Calculated properties

According to LDA, Ag2La6SiGeS14 [No. 143] (remark: doubtful: it includes the strain energy of another functional's geometry) has a La3AgSiS7–La3AgGeS7 mixing energy (P63 endmembers as reference) of 0.385 meV atom⁻¹.